{"formula": "wolframite InTaO4", "sg": "P2/c", "xc": "r2SCAN+rVV10", "mean electron effective mass [electron masses]": 1.05}
{"formula": "CsHI2", "sg": "I4/mcm", "xc": "GGA-PBEsol", "mean electron effective mass [electron masses]": 0.71}